Computed values

- bare TiN(100) surface, surface Ti atom (bonded to 5 N, and to N of the adsorbate; level with the adsorbate-free surface's top heavy atom; one of 2 alike) beside the adsorbed product of the step SiMe2(NMe2)2 → SiMe2(NMe2)* + NMe2*, adsorbate coverage of 0.86 per nm²: r²SCAN ΔSCF on r²SCAN+rVV10 geometries (remark: its lab check passed, but had no case like this; its calibration, in a metal, may not carry over; the product may have lower forms) Ti 2p3/2 binding energy (referenced to the Fermi level, calibrated to one measured line) 454.99 eV